Calculated properties

optB86b-vdW on r²SCAN geometries gives Al diffusion via vacancies in HfB₂ (P6/mmm, #191) (on the Hf sublattice, in a pair with one Hf vacancy) (remark: not checked against measurements; may not be converged with the cell's size) a vacancy–solute binding energy, positive for attraction of -0.01 eV.

hybrid DFT (HSE06) predicts that Zr_Hf at the (011) twin boundary in monoclinic HfO₂ (q = 0, areal solute density of 1 per 1.13 nm²) (remark: not checked against measurements; the cut leaves faces that lie above the crystal's plain ones) has a Rice-Wang change in cleavage work per impurity atom (negative when embrittling), impurity at its minimum-energy site on either cleaved surface of -0.11 eV.